DFT results

| Formula | System | Method | Remark | Result |
|---|---|---|---|---|
| HfBr4 adsorbed on amorphous Al2O3 with 7.2 OH per nm² | coverage 0.90 per nm², intact | HSE06-D3//r2SCAN+rVV10 | not checked against measurements; one small patch, and a learned potential made the glass; the surface is metastable, as it has a lower form; a bond of the surface opens | adsorption energy (negative if bound) -2.76 eV |
| gas-phase reaction SnMe(OH)3 → Sn(OH)3 + Me | - | a collision-limit estimate on ωB97M(2)//PBE0-D3(BJ) | not checked against measurements | log10 of an upper bound on the high-pressure rate constant in s⁻¹ (200 °C) -14.0; log10 of an upper bound on the high-pressure rate constant in s⁻¹ (300 °C) -8.3; log10 of an upper bound on the high-pressure rate constant in s⁻¹ (400 °C) -4.4 |